Within DFT (r2SCAN), BN in Fmm2 (+3% shear strain between [100] and [010]) is found to have a calculated bandgap energy of 3.96 eV. Measurements on unstrained BN (phase not stated) find a band gap of 6.4 eV (300 K, indirect).